* ScTi2B2N2 (P-3m1): phonons alone in r2SCAN, at 300 K electron λ_mfp (300 K, r2SCAN, any SOC correction applied) 9.2 nm, ρph(300 K) from r2SCAN with any SOC correction 24.41 micro-ohm cm
* ScZr4Os5 (P4/m), (310) surface: r2SCAN meta-GGA vacuum work function 4.3 eV